First-principles data

With BEEF-vdW, we obtain for Ag2RuBr6 in R-3 a formation enthalpy of -0.5 eV/atom.
Calculations on TaWNb2Co6Al6 in I4mm with MS1 (remark: doubtful: it includes the strain energy of another functional's geometry) yield a formation enthalpy of -0.2 eV/atom.